First-principles data

* monoclinic molybdenum dioxide in P2_1/c, monoclinic: r²SCAN+rVV10 total magnetic moment per atom 0.00 μB/atom
* rhombohedral Zr2WOs3 in R-3m, rhombohedral: r2SCAN meta-GGA total magnetic moment per atom 0.00 μB/atom
* trigonal Nb2S3 in P-31m, trigonal: r2SCAN meta-GGA total magnetic moment per atom 0.00 μB/atom
* Mn5Si in C2/m: r2SCAN meta-GGA total magnetic moment per atom 0.00 μB/atom
* orthorhombic ZrCrGe in Pnma, orthorhombic: r2SCAN meta-GGA total magnetic moment per atom 0.00 μB/atom
* LiAlSi2N4 in Pc: HSE06 hybrid DFT total magnetic moment per atom 0.00 μB/atom
* monoclinic Ba3BeO3(O2) in P2_1/m, monoclinic: r2SCAN meta-GGA total magnetic moment per atom 0.00 μB/atom
* tetragonal TaNi5Te2 in I4/mmm, tetragonal: r²SCAN+rVV10 total magnetic moment per atom 0.00 μB/atom
* ScMnAl in Imma: r2SCAN meta-GGA total magnetic moment per atom 0.00 μB/atom
* monoclinic copper metasilicate in P2/m, monoclinic: r²SCAN+U total magnetic moment per atom 0.00 μB/atom
* cubic germanium(IV) nitride in I-43d, cubic: HSE06 hybrid DFT total magnetic moment per atom 0.00 μB/atom
* monoclinic K6Ta5V5O28 in Cm, monoclinic: r2SCAN meta-GGA total magnetic moment per atom 0.00 μB/atom
* monoclinic Sr2P2Se6 in P2_1/c, monoclinic: HSE06 hybrid DFT total magnetic moment per atom 0.00 μB/atom
* tetragonal Ca7MoO7 in P4/nmm, tetragonal: r2SCAN meta-GGA total magnetic moment per atom 0.00 μB/atom
* cubic bismuth trioxide in Fd-3m, cubic: r2SCAN meta-GGA total magnetic moment per atom 0.00 μB/atom
* cubic NaFe7Co16Sn7P in F-43m, cubic: r2SCAN meta-GGA total magnetic moment per atom 1.31 μB/atom
* tetragonal CuAu2TaTe4 in P-42m, tetragonal: r²SCAN+rVV10 total magnetic moment per atom 0.00 μB/atom
* hexagonal TiTa4N5 in P-62m, hexagonal: r2SCAN meta-GGA total magnetic moment per atom 0.00 μB/atom
* cubic Nb3Ni6Al2 in Im-3m, cubic: r2SCAN meta-GGA total magnetic moment per atom 0.00 μB/atom
* B13C2 in R-3m: r2SCAN meta-GGA total magnetic moment per atom 0.00 μB/atom
* rhombohedral Lu6Os6Ga16Si in R3m, rhombohedral: r2SCAN meta-GGA total magnetic moment per atom 0.00 μB/atom
* rhombohedral CsSc15In14Hf6Se42 in R-3, rhombohedral: r²SCAN+rVV10 total magnetic moment per atom 0.00 μB/atom
* monoclinic Y2MgZrO6 in P2_1/c, monoclinic: r2SCAN meta-GGA total magnetic moment per atom 0.00 μB/atom
* tetragonal ZnBeS2 in I-42d, tetragonal: HSE06+D3 total magnetic moment per atom 0.00 μB/atom